Simulation summary

[HSE06] K2InNpO6 (space group Fm-3m): calculated band gap = 2.86 eV
[HSE06] NiAsO₂ (space group #166): calculated band gap = 0.00 eV
[HSE06] CuPdO2 (space group Pmmm): calculated band gap = 0.85 eV
[HSE06] CdSb₂F₈ (space group #12): calculated band gap = 5.44 eV
[HSE06] UPbNa₂O₆ (space group #146): calculated band gap = 2.92 eV
[HSE06] Cu2CoSiO5 (space group C2/m): calculated band gap = 3.41 eV
[HSE06] AuTeBr8 (space group P-1): calculated band gap = 1.82 eV
[HSE06] SrGe2Br6 (space group P21/c): calculated band gap = 3.64 eV